When SrSc2O4 (space group Pnma) is calculated with r²SCAN+D3(BJ)-ATM (remark: doubtful: it includes the strain energy of another functional's geometry), the energy of formation is -3.71 eV per atom.

We ran LDA on V₂NiCu (space group P4/mmm) and found that its energy of formation is -0.05 eV per atom.

When Cs₂Al₂P₂S (space group C2/m) is calculated with PET-OMat-S (machine-learned potential), the energy of formation is -0.80 eV per atom.

When YInW2O8 (space group P-3m1) is calculated with LDA (remark: doubtful: it includes the strain energy of another functional's geometry), the energy of formation is -2.54 eV per atom.

When ZrTiCo₂Si₂ (space group Imma) is calculated with HSE06, the energy of formation is -0.66 eV per atom.

When Sc₅YO₉ (space group P31m) is calculated with r²SCAN+D3(BJ), the energy of formation is -3.81 eV per atom.

When RbNaZn2P2 (space group P-3m1) is calculated with r²SCAN+rVV10, the energy of formation is -0.54 eV per atom.

When SrAu₂Al₂ (space group I4/mmm) is calculated with rev-vdW-DF2, the energy of formation is -0.70 eV per atom.

When Sr₂CaPbTe₄ (space group P2/m) is calculated with HSE06, the energy of formation is -1.54 eV per atom.

We ran r²SCAN on Mg₃VO₄ (space group P2/c) and found that its energy of formation is -2.78 eV per atom.

We ran MACE-MPA-0 (machine-learned potential) on EuIn₂O₄I (space group P4/mmm) and found that its energy of formation is -1.70 eV per atom.

When YScAg₂S₄ (space group Cmm2) is calculated with r²SCAN, the energy of formation is -1.50 eV per atom.

When TiVAl2 (space group I4/mmm) is calculated with PET-MAD-S 1.6 (machine-learned potential), the energy of formation is -0.36 eV per atom.

We ran r²SCAN+rVV10 on OsGaCl₆ (space group R3̄m) (remark: not the ground state) and found that its energy of formation is -0.84 eV per atom.

We ran PBEsol on VB₄ (space group Immm) and found that its energy of formation is -0.34 eV per atom.

When MoNb2TaC4 (space group Pmm2) is calculated with PET-OMat-S (machine-learned potential), the energy of formation is -0.39 eV per atom.

When NaSbSe₃ (space group C2/m) is calculated with PET-OMat-S (machine-learned potential), the energy of formation is -0.39 eV per atom.

When Mg3Hf5ZrN3 (space group Cm) is calculated with HSE06, the energy of formation is -0.89 eV per atom.

We ran PET-OMat-S (machine-learned potential) on EuTi₂Ir₂ (space group I4/mmm) and found that its energy of formation is -0.75 eV per atom.

We ran PBEsol on Zn₂SbBr (space group P4̄m2) and found that its energy of formation is -0.27 eV per atom.

We ran SOGGA11 on Sn6SiO8 (space group F-43m) (remark: doubtful: it includes the strain energy of another functional's geometry) and found that its energy of formation is -1.23 eV per atom.

We ran HSE06 on Mg₃Sc₃Zn₂Al (space group P6̄2m) and found that its energy of formation is -0.22 eV per atom.

When Sn₃Hg₂PbS₆ (space group P3̄1m) is calculated with PBEsol, the energy of formation is -0.30 eV per atom.

When ScZrSnN (space group P6̄m2) is calculated with BEEF-vdW, the energy of formation is -1.18 eV per atom.

We ran LDA on SrPbCu₂As₂ (space group P3̄m1) and found that its energy of formation is -0.42 eV per atom.

When Cs₂KZrOCl₅ (space group I4mm) is calculated with HSE06, the energy of formation is -2.25 eV per atom.

We ran HSE06 on Zn₃PtSn₈ (space group Pm3̄m) and found that its energy of formation is -0.01 eV per atom.

We ran PBEsol on Ba₂InRh₃O₈ (space group R3m) and found that its energy of formation is -1.48 eV per atom.

We ran SCAN+rVV10 on Hf₂InC (space group R3̄m) and found that its energy of formation is -0.83 eV per atom.

We ran MS1 on W₆MoSn (space group Pm3̄) and found that its energy of formation is 0.27 eV per atom.

We ran SCAN on SnSi₃CGe₃ (space group Pmm2) and found that its energy of formation is 0.20 eV per atom.

We ran r²SCAN+rVV10 on MgCdZn₂O₄ (space group Pmm2) and found that its energy of formation is -1.83 eV per atom.